Calculated properties

Sb2Ge2O7 [No. 12]
functional: HSE06
mass density: 5.488 g cm⁻³
mean nearest-neighbour distance: 1.823 Å
unit-cell edge length a: 7.214 Å
cell length b: 8.712 Å
c: 4.870 Å
conventional-cell β: 98.07 degrees

Nb2WS6 [No. 12]
functional: r2SCAN+D3(BJ)
mass density: 5.375 g cm⁻³
mean nearest-neighbour distance: 2.417 Å
unit-cell edge length a: 15.53 Å
cell length b: 3.349 Å
c: 7.079 Å
conventional-cell β: 109.4 degrees

TlIn3Ga4C6 [Pm]
functional: r2SCAN
mass density: 6.904 g cm⁻³
mean nearest-neighbour distance: 2.052 Å
unit-cell edge length a: 6.542 Å
cell length b: 3.506 Å
c: 9.826 Å
conventional-cell β: 106.2 degrees

ZrNi2 [No. 139]
functional: r2SCAN
mass density: 8.135 g cm⁻³
mean nearest-neighbour distance: 2.654 Å
average distance from Zr to its 10 nearest neighbors: 2.671 Å

ordered Al0.25In0.75As [No. 215]
functional: r2SCAN
mass density: 5.172 g cm⁻³
mean nearest-neighbour distance: 2.540 Å
unit-cell edge length a: 5.995 Å
average distance from In to its 4 nearest neighbors: 2.636 Å

Ag3AuO4 [No. 2]
functional: r2SCAN
mass density: 8.142 g cm⁻³
mean nearest-neighbour distance: 2.015 Å
average distance from Au to its 2 nearest neighbors: 1.989 Å
average distance from Ag to its 2 nearest neighbors: 2.035 Å

Mg2Pb3GeSn2Se8 [No. 12]
functional: r2SCAN
mass density: 6.433 g cm⁻³
mean nearest-neighbour distance: 2.901 Å
unit-cell edge length a: 14.47 Å
cell length b: 8.367 Å
c: 8.401 Å
conventional-cell β: 125.1 degrees

TiCo2 [Pnma]
functional: PBEsol
mass density: 7.939 g cm⁻³
mean nearest-neighbour distance: 2.416 Å
unit-cell edge length a: 4.906 Å
cell length b: 3.867 Å
c: 7.309 Å
average distance from Co to its 12 nearest neighbors: 2.563 Å

Mg5ZnGeO8 [No. 71]
functional: PBEsol
mass density: 4.313 g cm⁻³
mean nearest-neighbour distance: 2.013 Å
unit-cell edge length a: 5.951 Å
cell length b: 5.957 Å
c: 8.418 Å
average distance from Mg to its 6 nearest neighbors: 2.107 Å

Li2Mn3Te4 [No. 8]
functional: PBEsol
mass density: 5.044 g cm⁻³
mean nearest-neighbour distance: 2.699 Å
unit-cell edge length a: 15.98 Å
cell length b: 4.275 Å
c: 7.460 Å
conventional-cell β: 117.1 degrees

CoPd [No. 51]
functional: PBEsol
mass density: 10.83 g cm⁻³
mean nearest-neighbour distance: 2.560 Å
average distance from Co to its 12 nearest neighbors: 2.610 Å
average distance from Pd to its 12 nearest neighbors: 2.625 Å

GeSSe [No. 49]
functional: r2SCAN+D3(BJ)
mass density: 3.681 g cm⁻³
mean nearest-neighbour distance: 2.298 Å
unit-cell edge length a: 6.049 Å
cell length b: 9.170 Å
c: 5.975 Å
average distance from Ge to its 4 nearest neighbors: 2.298 Å
measured: GeSSe (β): density 3.6 g/cm³ (after shock compression)

In2Al5GaTe3SeS4 [No. 8]
functional: HSE06+D3
mass density: 3.963 g cm⁻³
mean nearest-neighbour distance: 2.490 Å
unit-cell edge length a: 34.38 Å
cell length b: 3.837 Å
c: 6.631 Å
conventional-cell β: 101.0 degrees

Al4Se3STe2 [No. 8]
functional: r2SCAN
mass density: 3.741 g cm⁻³
mean nearest-neighbour distance: 2.399 Å
unit-cell edge length a: 12.72 Å
cell length b: 7.263 Å
c: 7.269 Å
conventional-cell β: 123.4 degrees

Zr2NiIr3 [No. 166]
functional: r2SCAN
mass density: 14.13 g cm⁻³
mean nearest-neighbour distance: 2.644 Å
unit-cell edge length a: 5.267 Å
c: 12.00 Å
average distance from Ni to its 6 nearest neighbors: 2.513 Å
average distance from Ir to its 6 nearest neighbors: 2.593 Å

Ta3NbC4 [Pm-3m]
functional: PBEsol
mass density: 12.94 g cm⁻³
mean nearest-neighbour distance: 2.222 Å
unit-cell edge length a: 4.444 Å
average distance from Nb to its 6 nearest neighbors: 2.222 Å
average distance from Ta to its 6 nearest neighbors: 2.222 Å

CaMg2Hf9N3 [No. 164]
functional: r2SCAN
mass density: 10.60 g cm⁻³
mean nearest-neighbour distance: 2.426 Å
unit-cell edge length a: 6.348 Å
c: 7.794 Å
average distance from Mg to its 12 nearest neighbors: 3.166 Å
average distance from Ca to its 12 nearest neighbors: 3.198 Å

Li4Al3GaSe8 [No. 119]
functional: HSE06
mass density: 3.666 g cm⁻³
mean nearest-neighbour distance: 2.437 Å
unit-cell edge length a: 7.790 Å
c: 12.09 Å
average distance from Ga to its 4 nearest neighbors: 2.431 Å
average distance from Al to its 4 nearest neighbors: 2.408 Å

FeInGaSe4 [I-4]
functional: PBEsol
mass density: 5.293 g cm⁻³
mean nearest-neighbour distance: 2.431 Å
average distance from In to its 4 nearest neighbors: 2.612 Å
average distance from Ga to its 4 nearest neighbors: 2.434 Å

SrAu2SiTe3Se [P1]
functional: r2SCAN
mass density: 6.418 g cm⁻³
mean nearest-neighbour distance: 2.550 Å
unit-cell edge length a: 6.796 Å
cell length b: 6.816 Å
c: 7.055 Å
average distance from Au to its 5 nearest neighbors: 3.035 Å

Hf4Zr4MoW3Ir4 [No. 215]
functional: r2SCAN
mass density: 14.59 g cm⁻³
mean nearest-neighbour distance: 2.844 Å
unit-cell edge length a: 6.574 Å
average distance from Mo to its 8 nearest neighbors: 2.842 Å
average distance from W to its 8 nearest neighbors: 2.848 Å

Nb4Cr4Sn [No. 44]
functional: r2SCAN
mass density: 8.358 g cm⁻³
mean nearest-neighbour distance: 2.570 Å
unit-cell edge length a: 3.093 Å
cell length b: 9.168 Å
c: 9.784 Å
average distance from Nb to its 14 nearest neighbors: 2.919 Å

Cu2ZnGeTeSe3 [P1]
functional: r2SCAN
mass density: 5.662 g cm⁻³
mean nearest-neighbour distance: 2.430 Å
unit-cell edge length a: 5.707 Å
cell length b: 5.712 Å
c: 6.934 Å
average distance from Te to its 4 nearest neighbors: 2.576 Å

Cu2InGa3Te8 [No. 22]
functional: r2SCAN
mass density: 5.738 g cm⁻³
mean nearest-neighbour distance: 2.607 Å
unit-cell edge length a: 11.69 Å
cell length b: 11.69 Å
c: 12.47 Å
average distance from Ga to its 4 nearest neighbors: 2.640 Å

Mg2Zn2Te3Se [Pm]
functional: HSE06
mass density: 4.505 g cm⁻³
mean nearest-neighbour distance: 2.578 Å
unit-cell edge length a: 7.129 Å
cell length b: 8.730 Å
c: 7.595 Å
conventional-cell β: 90.10 degrees

Sc8As3PSe4 [No. 166]
functional: r2SCAN
mass density: 4.764 g cm⁻³
mean nearest-neighbour distance: 2.683 Å
unit-cell edge length a: 7.689 Å
c: 19.02 Å
average distance from As to its 6 nearest neighbors: 2.678 Å
average distance from P to its 6 nearest neighbors: 2.627 Å

CuAg3Zn2Si2S8 [No. 1]
functional: HSE06
mass density: 4.238 g cm⁻³
mean nearest-neighbour distance: 2.241 Å
unit-cell edge length a: 6.382 Å
cell length b: 6.895 Å
c: 7.397 Å
average distance from Cu to its 4 nearest neighbors: 2.374 Å

LaAgGa2 [No. 63]
functional: r2SCAN
mass density: 7.485 g cm⁻³
mean nearest-neighbour distance: 2.778 Å
unit-cell edge length a: 4.793 Å
cell length b: 10.64 Å
c: 6.720 Å
average distance from Ag to its 11 nearest neighbors: 3.072 Å

Li2Ta5NbO16 [No. 7]
functional: r2SCAN
mass density: 7.666 g cm⁻³
mean nearest-neighbour distance: 1.909 Å
unit-cell edge length a: 7.492 Å
cell length b: 5.041 Å
c: 15.24 Å
conventional-cell β: 107.4 degrees

YSc3Te8 [No. 5]
functional: r2SCAN
mass density: 6.056 g cm⁻³
mean nearest-neighbour distance: 2.931 Å
unit-cell edge length a: 7.184 Å
cell length b: 14.03 Å
c: 7.274 Å
conventional-cell β: 111.4 degrees

chalcopyrite zinc tin arsenide
functional: PBEsol
mass density: 5.543 g cm⁻³
mean nearest-neighbour distance: 2.493 Å
unit-cell edge length a: 5.839 Å
c: 11.74 Å
average distance from Zn to its 4 nearest neighbors: 2.450 Å
measured: density 5.53 g/cm³ (298 K, pycnometry), a = 5.851, c = 11.704 Å (chalcopyrite, 298 K)

Y3AlInN5 [No. 44]
functional: r2SCAN
mass density: 6.029 g cm⁻³
mean nearest-neighbour distance: 2.286 Å
unit-cell edge length a: 3.317 Å
cell length b: 4.780 Å
c: 16.63 Å
average distance from In to its 6 nearest neighbors: 2.416 Å